Formula	Symmetry	System	Functional	Remark	Result
Al$_{4}$BP$_{5}$	I-4m2, #119	-	DFT-PBEsol	-	harmonic mean of the directional hole effective masses 0.350 m_0; G$_{Hill}$ 51.94 GPa; E$_{VRH}$ 132.0 GPa; elastic constant C$_{11}$ 170.0 GPa; elastic constant C$_{12}$ 38.75 GPa
Cs$_{3}$Au$_{2}$Cl$_{3}$IBr	I-4m2, #119	-	DFT-r2SCAN	-	formation enthalpy -1.3 eV/atom
Cs$_{4}$CuAuAs$_{2}$	C2/m, #12	-	DFT-r2SCAN	-	computed min. direct gap 1.294 eV
MgZrCoIn	F-43m, #216	on the lattice of MgZrIrIn	rev-vdW-DF2+SOC	doubtful	average electron effective mass 1.28 m_0